Computed values

DFT-HSE06 gives orthorhombic PtCu3Al in Imm2, no. 44 a computed band gap of 0.00 eV.

HSE06+D3(BJ) gives monoclinic HfZr2S3Se3 in Cm, no. 8 a computed band gap of 1.34 eV.

DFT-HSE06 gives orthorhombic ordered ZnS0.25Se0.75 in Amm2, no. 38 a computed band gap of 2.51 eV.

DFT-HSE06 predicts that orthorhombic Cu2FeGeSe4 in Pmn2_1, no. 31 (remark: not the ground state) has a computed band gap of 1.09 eV.

GW (G0W0@r2SCAN) gives orthorhombic iodine pentafluoride (IF5) in Cmc2_1, no. 36 (under 1 GPa pressure) a computed band gap of 8.62 eV.

DFT-HSE06 predicts that rhombohedral In2Al5P6As in R3m, no. 160 (biaxially strained by +0.75% in the (11-20) plane) has a computed band gap of 1.92 eV.

HSEsol+SOC predicts that tetragonal Ti4TaC5 in I4/m, no. 87 (under 15 GPa pressure) has a computed band gap of 0.00 eV.

DFT-r2SCAN predicts that monoclinic ordered Cs0.4Na0.6Br in C2/m, no. 12 has a computed band gap of 4.66 eV.

B3LYP gives monoclinic BaGe3Te4 in Pm, no. 6 (+1.5% biaxial (100) strain at constant perpendicular cell length) a computed band gap of 1.44 eV.

DFT-PBEsol gives rhombohedral Cd3PbS2Te2 in R3m, no. 160 a computed band gap of 0.30 eV.

PBEsol+DMFT predicts that Nb4W2CoNi in R-3m (+1% biaxial strain in the (0001) plane) has a computed band gap of 0.00 eV.

DFT-PBEsol predicts that monoclinic NiPtAu2Ag4 in Pm, no. 6 (biaxially strained by +1.5% in the (001) plane) has a computed band gap of 0.00 eV.

DFT (LDA) predicts that orthorhombic RuFeZn4 in Pmmm, no. 47 has a computed band gap of 0.00 eV.

HISS predicts that monoclinic LaIBr in P2_1/m, no. 11 has a computed band gap of 0.00 eV.

DD-r2SCANH gives C7H10N2O2 in P-1 a computed band gap of 8.19 eV.

Experimentally, PbSnS2 (Pnma) has an optical gap of 1.05 eV. evGW@r2SCAN predicts that PbSnS2 in Amm2 has a computed band gap of 0.82 eV.

MS2 predicts that orthorhombic Pb2ScBiSn2O9 in Cmmm, no. 65 (at the lattice parameters of Ba2ScBiSn2O9) has a computed band gap of 1.95 eV.

vdW-DF-C09 gives orthorhombic Rh3NiAl6 in Amm2, no. 38 (under 8 GPa pressure) a computed band gap of 0.00 eV.

DFT (LDA) gives Ti2NbMoS8 in Pmm2 a computed band gap of 0.00 eV.

DFT (LDA) gives MgZnPt3Si in R3m a computed band gap of 0.00 eV.

rev-vdW-DF2 predicts that hexagonal NbRe3S2Se6 in P-6m2, no. 187 has a computed band gap of 0.00 eV.

DFT-HSE06 predicts that Mg2MnBr6 in R-3 has a computed band gap of 4.93 eV.

DFT-PBEsol gives monoclinic Ni2AgCu5 in C2/m, no. 12 a computed band gap of 0.00 eV.

DFT-HSE06 predicts that rhombohedral Ga6AlAs6Sb in R3m, no. 160 has a computed band gap of 0.53 eV.

DFT-r2SCAN gives orthorhombic cesium uranate (Cs2UO4) in Cmmm, no. 65 (+1% strain applied along the [100] axis) a computed band gap of 2.22 eV.

MN12-L gives rhombohedral Nb2CSe2 in R-3m, no. 166 a computed band gap of 0.00 eV.

DFT-PBEsol predicts that KVSe2 in P63/mmc (on the lattice of KNbSe2) has a computed band gap of 0.23 eV.

DFT (LDA) gives orthorhombic SrCu2TiS4 in I222, no. 23 (under 3 GPa pressure) (remark: doubtful: the gap is so narrow that the bands may be crossed or inverted) a computed band gap of 0.12 eV.

mBEEF gives hexagonal TiCo6Ge6 in P6/mmm, no. 191 (-3% strain applied along the [11-20] axis) a computed band gap of 0.00 eV.

DFT-PBEsol gives L1₀-ordered AuAg a computed band gap of 0.00 eV.

DFT-HSE06 gives WC-type ruthenium monoboride (+1.6% strain applied along the [11-20] axis) a computed band gap of 0.00 eV.

DFT-HSE06 predicts that tetragonal CoRh4 in I4/m, no. 87 has a computed band gap of 0.00 eV.